[RPBE on rescaled r²SCAN geometries] Ti3SiC2 (space group P63/mmc), H trapped at a vacancy of Si (remark: not checked against measurements): log10 of the vacancy-to-host-atom ratio at which half of the hydrogen is trapped at 100 °C = -14.4, log10 of the vacancy-to-host-atom ratio at which half of the hydrogen is trapped at 400 °C = -8.1, log10 of the vacancy-to-host-atom ratio at which half of the hydrogen is trapped at 800 °C = -5.1